Calculated properties

Formula  Symmetry  Theory  Remark  Average electron effective mass [mₑ]
Cu₂TlBSe₄  #82  r2SCAN  doubtful: the gap is so narrow that the bands may be inverted  0.05
Hg3HfTi2N6  C2/m  LAK  doubtful  0.42
Ru₄As₆BiP  #8  LAK  -  0.78
Al₆P₂As₃Sb  #25  LDA  -  0.33